Simulation summary

| compound | space group | case | method | volume per atom [Å³/atom] |
|---|---|---|---|---|
| ordered Mg0.5Zn0.5O | #156 | [11-20] axis strained uniaxially by +1.5% | GGA-PBEsol | 11.9 |
| CuCd2ScTe4 | #5 | - | r²SCAN | 32.8 |